Computed values

| crystal | symmetry | method | reflectance trough wavelength [nm] | R at the reflectance dip [%] |
|---|---|---|---|---|
| Sc4Pt2CuAu | R-3m | r2SCAN meta-GGA | 440 | 21 |
| Sc₂CuGe₂ | P4/mbm, #127 | r2SCAN meta-GGA | 410 | 40 |
| Pd₄ZnAl₃ | R-3m, #166 | r2SCAN meta-GGA | 440 | 18 |
| Pr₂Bi | I4/mmm, #139 | r2SCAN+rVV10 | 660 | 39 |
| CrCoGe | P63/mmc | r2SCAN meta-GGA | 390 | 40 |
| Hf₂ZrIrAu₂Al₃ | Amm2, #38 | r2SCAN meta-GGA | 470 | 44 |
| Sc₅Rh₆In | Immm, #71 | r2SCAN meta-GGA | 420 | 31 |
| HfTa₄Mo₅ | P4/mmm, #123 | r2SCAN meta-GGA | 450 | 47 |
| La4FeBi2 | I4/mmm | r2SCAN+rVV10 | 530 | 40 |
| TaMn3Rh4 | P4/mmm | r2SCAN meta-GGA | 480 | 49 |
| Y₃Zn₂In₉ | Immm, #71 | r2SCAN meta-GGA | 520 | 64 |
| LaYZn₂Ge₂ | P6₃/mmc, #194 | r2SCAN meta-GGA | 490 | 42 |